First-principles data

Calculations on an O atom (neighbours Ga at 1.94 Å (which has 5 O), Ga at 1.99 Å (5 O), In at 2.24 Å (5 O), In at 2.30 Å (6 O); 1.74 Å from the defect) at an O vacancy (charge +2; the missing O was bonded to 3 Ga; nearest metals Ga at 1.7 Å, Ga at 2.1 Å, Ga at 2.7 Å, Ga at 2.7 Å and In at 3.3 Å) in a-InGaZnO4 model prepared by cooling at 3 K/ps (broadened by 1 eV, energy scale aligned to the experimental peak of ZnO) with r2SCAN with half a core hole (remark: such values missed their lab check; a learned potential made the glass; includes a lasting rearrangement of the glass) yield an onset of the O K-edge absorption (where the cross-section reaches 0.25 Mb) of 532.10 eV, a centroid of the O K-edge absorption (over 528 to 548 eV) of 539.09 eV, a peak energy of the O K-edge absorption (1st of 2 peaks) of 534.0 eV and a peak energy of the O K-edge absorption (2nd of 2 peaks) of 540.9 eV.

With HSE06-D3(BJ)//r2SCAN+rVV10, we obtain for the reaction O-SiMe2(NMe2)* + H2O2 → O-SiMe2(OOH)* + HNMe2 (co-reactant's ligand exchange; following O-H* + SiMe2(NMe2)2 → O-SiMe2(NMe2)* + HNMe2; the grafted Si is bonded to one O of the surface) on hydroxylated (101) surface of α-cristobalite SiO2, 4.9 OH nm⁻², all single silanols (surface cell area 1.63 nm²) (remark: r2SCAN+rVV10 missed its lab check on barriers; a higher saddle may lie on the way; a lower path may exist) an activation barrier (from the adsorbed state) of 1.02 eV, a transition-state energy (relative to the separated reactants) of 0.29 eV, a reverse barrier (from the adsorbed products) of 1.57 eV and an overall barrier (largest rise from any state to a later one, desorption included) of 1.02 eV.

Calculations on the reaction Mo((CH3)3CN)(N(CH3)2)* → Mo(N(CH3)2)* + (CH3)3CN* on Mo(111) with r2SCAN+rVV10//rev-vdW-DF2 (remark: the same calculation in rev-vdW-DF2 missed its lab check) yield an activation barrier from the adsorbed reactant of 1.34 eV.

With r2SCAN on r2SCAN+rVV10 geometries, we obtain for a Cl atom (bonded to Si of the surface) of reacted HCl (split into Cl (on Si) and H (on Si)) on unpassivated silicon (100) in the p(2×2) tilted-dimer structure (areal coverage of 0.85 per square nanometer) (remark: other products may be lower) a Bader charge of Cl (ground state) of -0.76 e, a Bader charge of Cl (with the core hole, counting its charge) of -0.02 e and an adsorbate's gain of Bader electrons with the core hole (which overstates the charge transfer) of 0.26.

Calculations on a Pca2_1 HfO2 (001) slab in vacuum (6 cation layers) (polar axis [001], positive face: F⁻ added, negative face: O → F, 1 each per 26 Å²) with r2SCAN+rVV10 (remark: the same calculation in HSE06 missed its lab check; the k-mesh can miss a band edge) yield an ionisation energy (from the bulk band edge, polarization's positive face) of 6.78 eV and an ionisation energy (from the bulk band edge, polarization's negative face) of 7.76 eV.

Calculations on the reaction Ru(EtCp)(dmpd)* → Ru(dmpd)* + (EtCp)* on Ru(0001) precovered with 10.1 H per nm² (1.59 nm² cell, dmpd: 2,4-dimethylpentadienyl) with harmonic transition-state theory on RPBE//rev-vdW-DF2 (remark: the layer rearranges into a higher form than its reference, and a lower one may exist; the search may have missed a lower arrangement of the layer; any barrier to entering the layer is left out; DFT didn't follow the whole path; the saddle is mainly another motion than the bond's breaking; may be too fast, as any rise to the separated fragments isn't counted) yield a log10 of the reaction probability per collision from the gas (300 °C, if the layer doesn't block it) of -26.9.